Calculated properties

At the WC level, LaZrN2 (R-3m) (+1.5% biaxial strain in the (0001) plane) shows a density of states within about 0.2 eV of the Fermi level of 0.274 states/eV per atom and a mean Fermi velocity of 7.281 10⁵ m/s.

At the LAK level, intermetallic CoNi2Ga3 (P4/mmm, No. 123) shows a density of states within about 0.2 eV of the Fermi level of 0.432 states/eV per atom.